Simulation summary

GGA-PBEsol gives zincblende iron mononitride (-1.6% uniaxial strain along [110]) a mass per unit volume of 6.402 g/cc, an average distance from each atom to its closest neighbor of 1.803 angstrom, a shortest bond length from Fe to its first coordination sphere of 1.803 angstrom, a longest Fe bond length in the first coordination shell of 1.808 angstrom and an average transverse strain of 0.604 %. SevenNet-0 (machine-learned potential) gives NiPdAl2 [P21/m] a lowest zone-center optical phonon frequency (negative if imaginary) of 101.3 1/cm. DFT-LDA gives CoNi4Si10 [I4/mmm] (-1% biaxial strain in the (001) plane) a mean density of states in a window of roughly ±0.4 eV centred on E$_{F}$ of 0.250 states/eV per atom. MACE-MPA-0 (machine-learned potential) predicts that AlGa$_{2}$Sb$_{3}$ [Imm2, no. 44] (+3% uniaxial strain along [100], other dimensions held) has an elastic strain energy of 7.300 meV/atom and a σ$_{uniaxial}$ (tensile > 0) of 2.540 GPa. GGA-PBEsol predicts that Ca$_{2}$FeNbO$_{6}$ [P4/mmm, no. 123] has a formation enthalpy of -2.56 eV atom⁻¹. HSE gives Ge$_{3}$Ru$_{4}$Sn [R3, no. 146] (remark: doubtful: the step to a band edge, which was taken from another method's bands, may not hold here) a computed energy band gap of 0.39 eV. GGA-PBE gives CGeSi$_{6}$ [Pm, no. 6] (-3% biaxial strain in the (001) plane) (remark: doubtful) an elastic strain energy of 21.92 meV/atom. revPBE predicts that Ta2O5 [Pmmn] (+1.5% uniaxial strain along [001]) (remark: doubtful) has a harmonic mean of the directional hole effective masses of 2.323 m₀. GFN1-xTB (tight binding) predicts that GeNi$_{8}$Si$_{7}$ [Cm, no. 8] (+0.8% biaxial strain in the (001) plane) (remark: doubtful: it relaxed to a cell whose proportions differ from the given one's by over 8%) has a volume of 14.0 A^3/atom. HSE06@PBE predicts that Be$_{2}$STe$_{3}$Zn$_{2}$ [Cm, no. 8] (+3% biaxial strain in the (001) plane, other dimensions held) has a computed energy band gap of 2.00 eV. MACE-MPA-0 (machine-learned potential) gives CrMo$_{2}$N$_{4}$Nb [P$\bar{6}$m2, no. 187] a volume of 9.9 A^3/atom. PBE+D3(BJ) predicts that NbS$_{4}$Ti [P$\bar{6}$m2, no. 187] has a computed energy band gap of 0.00 eV. DFT-LDA predicts that LiMgH2 [P4/mmm] (at 10 GPa) has a mean density of states in a window of roughly ±0.2 eV centred on E$_{F}$ of 0.197 states/eV per atom and an average Fermi velocity of 6.738 10⁵ m/s. vdW-DF-C09 gives AgPd$_{2}$ [Cmcm, no. 63] (at 8 GPa) a mean density of states in a window of roughly ±0.2 eV centred on E$_{F}$ of 0.854 states/eV per atom. GGA-PBE gives a sheet of WVS2Te2 an average distance from each atom to its closest neighbor of 2.489 angstrom, an out-of-plane distance between the outermost atoms of 3.291 angstrom, a cell parameter a of 3.390 angstrom, a lattice parameter b of 5.904 angstrom and an average V-site bond length (6 nearest neighbors) of 2.543 angstrom. PBE+D3(BJ) predicts that MoSSe [P$\bar{6}$m2, no. 187] (+0.8% biaxial strain in the (0001) plane) has an ε$_{⊥}$ (normal to the (0001) plane) of -0.288 %.